DFT results

Sc$_5$SeP$_4$ (R$\bar{3}$m) / GAM / calculated energy band gap: 0.00 eV
LiNbO3-type ZnGeO3 (R3c), -0.8% biaxial strain in the (11-20) plane / DFT (LDA) / volume: 9.4 A^3/atom
In3GaPAs3 (Cm), +2% biaxial strain in the (001) plane / BEEF-vdW / volume: 28.4 A^3/atom
Sc$_3$Ga$_2$Al$_3$P$_8$ (Cmm2) / DFT-HSE06 / calculated direct gap E$_g$,dir: 1.712 eV
ordered Y$_3$Sc$_{0.5}$In$_{0.5}$N$_4$ (P2/m) / SCAN / calculated energy band gap: 0.90 eV
Ba2Al3GaO8 (P3) / OFR2 / E$_{form}$: -2.89 eV/atom
Rh$_5$Co (P$\bar{3}$m1), (0001) in-plane biaxial strain of +1% / DFT-PBEsol / strain along the (0001) plane normal: -0.510 %
ordered In$_{0.8}$Al$_{0.2}$P$_{0.2}$Sb$_{0.8}$ (R3m) / DFT-HSE06 / electronic DOS in a window of about ±0.2 eV centered on the Fermi energy: 0.021 states/eV per atom
Sc$_3$O (R$\bar{3}$c) / SevenNet-l3i5 (machine-learned potential) / compression modulus: 120 GPa
YPS (Pnma) / DFT-PBEsol / theoretical density: 4.455 g/cc / mean nearest-neighbour distance: 2.591 Å / lattice parameter a: 16.65 Å / b-axis lattice constant: 3.651 Å / unit cell dimension c: 3.727 Å / P-site bond length averaged over the 2 nearest neighbours: 2.343 Å
Sn$_3$Ga (Pm$\bar{3}$m), in the Cu$_3$Ga lattice / DFT-HSE06 / calculated energy band gap: 0.00 eV
Ba$_2$MgAs$_2$ (Ibam) / MS0 (remark: doubtful: it includes the strain energy of another functional's geometry) / E$_{form}$: -1.16 eV/atom
IrCu$_{15}$ (P$\bar{6}$m2) / DFT-HSE06 / electronic DOS in a window of about ±0.4 eV centered on the Fermi energy: 0.301 states/eV per atom
In$_3$Te$_2$ (R$\bar{3}$m) / PET-MAD-S 1.6 (machine-learned potential) / E$_{form}$: -0.35 eV/atom
VMo$_3$ (Fm$\bar{3}$m) / DFT-PBEsol (remark: without LO-TO splitting) / highest phonon wavenumber at q = 0 (without LO–TO splitting): 280 cm^-1
La$_2$PdCuO$_6$ (R$\bar{3}$), (0001) in-plane biaxial strain of +1% / MACE-MPA-0 (machine-learned potential) / volume: 12.6 A^3/atom